First-principles data

Compound & Space group & System & Functional & Remark & Atomic volume [A^3/atom] \\
\hline
ZnRh₃ & P-6m2, hexagonal & - & PBEsol & - & 13.5 \\
RbLiZnS₂ & C2/c, monoclinic & ε_biax = +3% in the (100) plane & r2SCAN & - & 23.0 \\
In₂ZrF₆ & C2/m, monoclinic & -1% strain applied along the [100] axis & PET-MAD-S 1.6 (machine-learned potential) & - & 19.3 \\
RuNiCu & P4mm, tetragonal & - & HSE06 & doubtful: it relaxed to a cell whose proportions differ from the given one's by over 8% & 12.6 \\